Computed values

Within PBEsol, the (11-20) facet of Ge3SSeTe [P3m1] (5.9 Å film) is found to have an IP of 4.67 eV. The neutral carbon vacancy (V_C) (site 2 of 4) in Sn2Si3C4Ge [Cm] (30-atom cell) was studied in PBEsol, where its near-Fermi-level density of states (DOS, window half-width ≈ 0.4 eV) equals 0.239 states/eV per atom. Within LDA, a neutral N vacancy (next to 2 Sc and 4 Y) in YScN2 [P-1] (24-atom cell, from the pure elements) is found to have a formation energy of 3.88 eV. Within PBE, MoCrSiGe [P21] is found to have a shortest interatomic distance of 2.379 Å. Within PBE, the (001) facet of GeSi3 [P2/m] (6.8 Å film, hydrogen-capped) is found to have a CBM depth below vacuum of 3.59 eV. The (11-20) facet of CuPt-ordered In2AsSb (11.1 Å film) was studied in PBEsol, where its specific surface energy equals 0.45 J m-2. The neutral arsenic vacancy (V_As) in In4PAsSb2 [R3m] (32-atom cell) was studied in r²SCAN (remark: doubtful), where its near-Fermi-level density of states (DOS, window half-width ≈ 0.4 eV) equals 0.142 states/eV per atom. Within r²SCAN, a sheet of TiZrNTe2 [R3m] (2 layers) is found to have a near-Fermi-level density of states (DOS, window half-width ≈ 0.2 eV) of 0.391 states/eV per atom. Within r²SCAN, K2BiAsSnS6 [P3] (remark: doubtful: it includes the strain energy of another functional's geometry) is found to have an enthalpy of formation of -0.73 eV per atom. Antimony-site tin (Sn_Sb) (site 2 of 2) in GeBi2Sb2Te7 [P3m1] (1 in 6) was studied in PET-OMat-S (machine-learned potential) (remark: doubtful: it includes the strain energy of another functional's geometry), where its ΔE_sub equals -0.42 eV. The neutral niobium vacancy (V_Nb) in TaNbS3Se [P3m1] (24-atom cell, from the pure elements) was studied in r²SCAN (remark: doubtful: it includes the strain energy of another functional's geometry), where its formation energy equals 5.95 eV. Within r²SCAN, the (11-20) facet of LiGaAsI [R3m] (10.4 Å film) (remark: doubtful: it includes the strain energy of another functional's geometry) is found to have a specific surface energy of 0.40 J m-2. The (010) facet of YTlBr4 [Cmmm] (20.9 Å film) was studied in PBE, where its CBM depth below vacuum equals 3.53 eV. Lithium-site manganese (Mn_Li) in LiPdAl2 [Fm-3m] (1 in 8) was studied in r²SCAN (remark: doubtful), where its ΔE_sub equals 0.88 eV. Experimentally, AlN (wurtzite, P63mc) has an electron affinity of 1.9 eV (298 K). The (11-20) surface of wurtzite AlN [P63mc] (9.4 Å film) was studied in PBE+D3, where its CBM depth below vacuum equals 2.87 eV. Sulfur-site chlorine (Cl_S) in NbWS2Se2 [P-6m2] (1 in 8) was studied in PBE+D3(BJ), where its unit-cell parameter a equals 3.275 Å, its c-axis length equals 12.30 Å, its average of the 3 shortest interatomic distances from the doping site equals 2.505 Å and its relative change in volume per atom equals -0.648 %. Lead-site bismuth (Bi_Pb) (next to 1 Se and 5 Te) in Pb3SnSeTe3 [P4/mmm] (1 in 12) was studied in PBE (remark: doubtful), where its ΔE_sub equals 0.64 eV. Within PBE, RbLi2Au3 [P-3m1] is found to have a near-Fermi-level density of states (DOS, window half-width ≈ 0.4 eV) of 0.251 states/eV per atom, an arithmetic mean of the Voigt and Reuss shear moduli of 11.96 GPa, a modulus of elasticity (Hill average) of 31.24 GPa, an ω_max(Γ) of the simulation cell of 327.1 cm⁻¹, a Poisson's ratio (Voigt–Reuss–Hill average) of 0.306 and an aggregate compressional wave velocity V_P of 2.308 km s⁻¹. Bromine-site iodine (I_Br) in ruthenium tribromide (RuBr3) [P63/mcm] (1 in 18) was studied in r²SCAN+rVV10, where its near-Fermi-level density of states (DOS, window half-width ≈ 0.4 eV) equals 0.559 states/eV per atom. Silver on a lattice site (Ag_Co) (16-fold site) in cobalt metal (Co) [Fd-3m] (1 in 24) was studied in SevenNet-0 (machine-learned potential), where its ΔE_sub equals 0.74 eV. Within PBEsol, AuCuBi [P4/nmm] is found to have an atomic volume of 19.6 Å³ per atom. Within PBEsol, a (11-20) film of ScAlN2 (about 9 Å thick ({110} on the underlying cubic axes), with In for the outermost Al) is found to have a CBM depth below vacuum of 3.35 eV. LaYScTl9 [P3m1] was studied in PW91, where its near-Fermi-level density of states (DOS, window half-width ≈ 0.4 eV) equals 0.543 states/eV per atom. Within MACE-MPA-0 (machine-learned potential), carbon-site boron (B_C) in MAX-phase Ta2GaC (1 in 8) is found to have a ΔE_sub of 0.15 eV. The neutral gallium vacancy (V_Ga) (next to 1 As and 3 Sb) in Ga3Al2As2Sb3 [Cm] (30-atom cell, from the pure elements) was studied in r²SCAN (remark: doubtful), where its formation energy equals 2.35 eV. Within SevenNet-0 (machine-learned potential), P substituting for O (6-fold site) in tetragonal SrHfO3 [I4/mcm] (1 in 18) is found to have a ΔE_sub of 6.78 eV. Sb substituting for Ge in Li2PbGeS4 [I-42m] (1 in 4) was studied in WC (remark: doubtful), where its net μ_spin per cell equals 0.001 μ_B and its maximum site-projected spin moment equals 0.000 μ_B. The (010) facet of BeCd4Se2Te3 [Cm] (8.6 Å film) was studied in r²SCAN, where its computed E_gap equals 2.02 eV. Aluminum-site silicon (Si_Al) in MoSi2-type OsAl2 (under -1.6% of biaxial strain in the (001) plane, 1 in 32) was studied in PBE, where its unit-cell parameter a equals 3.133 Å, its c-axis length equals 8.417 Å, its average of the 14 shortest interatomic distances from the doping site equals 2.790 Å and its relative change in volume per atom equals -0.276 %. A sheet of CdMnBr2Cl2 was studied in HSE06, where its net spin moment equals 0.83 μB per atom. Within MACE-MPA-0 (machine-learned potential), the neutral carbon vacancy (V_C) (site 2 of 5) in Ge2Si3C5 [P3m1] (40-atom cell, from the pure elements) is found to have a formation energy of 1.32 eV. A sheet of WMoS4 [Pmma] (2 layers) was studied in PBE+D3(BJ), where its mean NN distance equals 2.403 Å, its vertical distance between the top and bottom atoms equals 9.218 Å and its average interlayer spacing equals 6.074 Å.